r2SCAN+U run on LiCrVF₆ [P-31c] finished: calculated smallest direct band-gap energy Eg,dir = 1.24 eV
DFT-HSE06 run on RbTlS₂ [I-4m2] finished: calculated smallest direct band-gap energy Eg,dir = 1.77 eV
DFT-r2SCAN run on rhombohedral Sb₂Se₃ [R-3m] finished: calculated smallest direct band-gap energy Eg,dir = 0.40 eV [measured: Sb2Se3 (phase not stated): smallest direct gap 1.17 eV (polycrystal, stoichiometric)]
HSEsol run on Cs2Be3TeSe3 [Cc] finished: calculated smallest direct band-gap energy Eg,dir = 3.26 eV, calculated band gap including spin-orbit coupling = 2.98 eV, ρ = 4.78 g/cm^3, E_hull (compound itself excluded from the hull) = 27 meV per atom